compound	space group	case	theory	highest spin magnetic moment among all atomic sites [Bohr magnetons]
Li4CoF7	F-43m	-0.75% biaxial strain in the (001) plane	PBE	3.127
monoclinic Na$_2$FeCr$_3$O$_8$	#12	-	r²SCAN	4.000